With AM05, we obtain for a (11-20) film of BaLaAu4 (about 7 Å thick (on the ordered crystal's own axes), with Cu for the outermost Au) an average DOS within approximately ±0.2 eV of the Fermi level of 0.568 states/eV per atom.

With vdW-DF3-opt1, we obtain for the (100) CaAg2Zn2 surface in I4/mmm (thickness t = 8.2 Å) (remark: doubtful) an average DOS within approximately ±0.2 eV of the Fermi level of 0.470 states/eV per atom.

With r²SCAN, we obtain for the (110) SrMgLaIn surface in P4mm (thickness t = 8.4 Å) an average DOS within approximately ±0.2 eV of the Fermi level of 0.812 states/eV per atom.

Calculations on a thin film exposing the (010) face of AgIn5 (thickness ≈ 13 Å) with MS0 (remark: doubtful) yield an average DOS within approximately ±0.2 eV of the Fermi level of 0.411 states/eV per atom.

With HISS, we obtain for the (111) Y6In2C surface in Fm-3m (thickness t = 22.4 Å) an average DOS within approximately ±0.2 eV of the Fermi level of 0.628 states/eV per atom.

Calculations on the (100) BaMgAg surface in I4/mmm (thickness t = 4.7 Å) with N12 yield an average DOS within approximately ±0.2 eV of the Fermi level of 0.753 states/eV per atom.

With r²SCAN, we obtain for the (100) Ti5PdSb2 surface in I4/mcm (thickness t = 10.4 Å) an average DOS within approximately ±0.2 eV of the Fermi level of 1.171 states/eV per atom.

Calculations on the (10-10) NbMoSi surface in P-62m (thickness t = 6.0 Å) with PBEsol yield an average DOS within approximately ±0.2 eV of the Fermi level of 0.682 states/eV per atom.

With r2SCAN+SOC, we obtain for the (110) ordered Ta0.5Nb0.5W surface in Fm-3m (thickness t = 6.8 Å) an average DOS within approximately ±0.2 eV of the Fermi level of 0.896 states/eV per atom.

Calculations on the (0001) surface of Ta3W4Mo2 in P-3m1 (16.5 Å film) with SCAN+rVV10 yield an average DOS within approximately ±0.2 eV of the Fermi level of 0.644 states/eV per atom.

With r2SCAN+D3(BJ)-ATM, we obtain for the (100) YZn2Ga2 surface in I4/mmm (thickness t = 6.1 Å) (remark: doubtful) an average DOS within approximately ±0.2 eV of the Fermi level of 0.477 states/eV per atom.

Calculations on the (11-20) Zr4GeC2S surface in P-6m2 (thickness t = 6.7 Å) with r²SCAN yield an average DOS within approximately ±0.2 eV of the Fermi level of 0.561 states/eV per atom.

With r²SCAN, we obtain for the (11-20) NiAuSnBi surface in P3m1 (thickness t = 8.4 Å) an average DOS within approximately ±0.2 eV of the Fermi level of 0.621 states/eV per atom.

With PBEsol, we obtain for a (010) film of LaRu2B2 (about 9 Å thick, with Nd for the outermost La) an average DOS within approximately ±0.2 eV of the Fermi level of 1.006 states/eV per atom, a spin polarisation near the Fermi level of 41.27 % and a largest local magnetic moment (spin contribution) of 3.239 Bohr magnetons.

Calculations on the (100) surface of LaRuCoB2 in I-4m2 (11.3 Å film) with BLYP yield an average DOS within approximately ±0.2 eV of the Fermi level of 0.549 states/eV per atom.

With r²SCAN, we obtain for a thin film exposing the (100) face of Pt8Al (thickness ≈ 8 Å, indexed as {110} in the underlying cubic cell, Ni substituted for the outermost Pt) an average DOS within approximately ±0.2 eV of the Fermi level of 0.680 states/eV per atom, a spin polarisation near the Fermi level of -23.98 % and a largest local magnetic moment (spin contribution) of 1.118 Bohr magnetons.